r²SCAN gives SiC (F-43m) (in shear on (001) along [110], other stresses relaxed) a small-strain shear modulus of 263 GPa.